First-principles data

| formula | space group | theory | remark | εs | lab value |
|---|---|---|---|---|---|
| BaSnV2O8 | P-3 | r²SCAN | - | 10.9 | - |
| LuBiO4 | C2/c | r²SCAN | - | 21.9 | - |
| Ag3TiF7 | R3m | r²SCAN | - | 9.2 | - |
| Cs2PuCl6 | P-3m1 | r2SCAN+rVV10 and HSE06 | - | 6.1 | - |
| KCu2TaSe4 | Ama2 | r2SCAN and r2SCAN+rVV10 | - | 10.0 | - |
| La3Ga5SiO14 | P3 | r²SCAN | - | 26.1 | La3Ga5SiO14 (langasite, P321): static permittivity 50.7 (single crystal, along c) |
| Rb2HgO2 | I4/mmm | r²SCAN | - | 6.3 | - |
| TaMoO4 | I4_1md | r2SCAN+U and HSE06 | - | 45.3 | - |
| BaLaCuTe3 | Pnma | r2SCAN and r2SCAN+rVV10 | - | 14.5 | - |
| BaLaCuTeS2 | Cmcm | r2SCAN and r2SCAN+rVV10 | - | 13.2 | - |
| Ca2ZrVO6 | P2_1/c | r2SCAN+U and HSE06 | - | 62.4 | - |
| KNaLaNbO5 | P4/nmm | r²SCAN | - | 13.8 | - |
| Ba2LaRuO6 | C2/m | r2SCAN and HSE06 | - | 28.3 | - |
| Gd2SCl4 | C2/c | r2SCAN and HSE06 | - | 12.8 | - |
| BaNd2PtO5 | P4/mbm | r²SCAN | - | 24.0 | - |
| CuGa2AsS2 | I-4m2 | r²SCAN | - | 12.1 | - |
| SrZnNi(PO4)2 | P-1 | r2SCAN+U and HSE06 | - | 8.5 | - |
| MgZn2IrO6 | R3 | r2SCAN and HSE06 | - | 23.2 | - |
| β-K2SO4-type K2SeO4 | - | r²SCAN | has imaginary modes | 7.6 | - |
| Zn4SeS3 | R3m | r²SCAN | - | 8.8 | - |
| K2NiF4-type Ca2SiO4 | I4/mmm | r²SCAN | - | 14.8 | - |
| SnNbMoO6 | P4_2nm | r2SCAN+U and HSE06 | - | 19.3 | - |
| BiSc2TaO8 | Cmmm | r²SCAN | - | 28.7 | - |
| elpasolite Cs2AgInCl6 | - | r2SCAN and r2SCAN+rVV10 | - | 7.9 | - |